DFT results

Tl3ScF6 [Fm-3m] by DFT-r2SCAN => electron effective mass 0.62 electron masses
Rb$_3$Sc$_2$Cl$_9$ [R$\bar{3}$c] by r²SCAN+rVV10 => gap slope with pressure -52.1 meV/GPa, calculated gap slope with log volume 1.04 eV, calculated least direct gap slope with log volume 1.04 eV, hydrostatic bulk modulus 20.0 GPa
SrNb(BO$_3$)$_2$ [P$\bar{1}$] by DFT-r2SCAN => quadrupole coupling size (Nb) 62.4 MHz, highest NQR line (Nb) 10.3 MHz, field gradient Vzz (B) 2.70 ×10²¹ V/m², field gradient's asymmetry (B) 0.19, quadrupole coupling size (B) 2.65 MHz, highest NQR line (B) 1.33 MHz
KVOF$_3$ [Pnma] by r²SCAN+U => electron density of states mass 25 m_e, effective density of conduction states at 300 K 3.1e+21 per cm³, distance to the next conduction band of its spin 0.00 eV, hole density of states mass 34 m_e, effective density of valence states at 300 K 5e+21 per cm³, distance to the next valence band of its spin 0.00 eV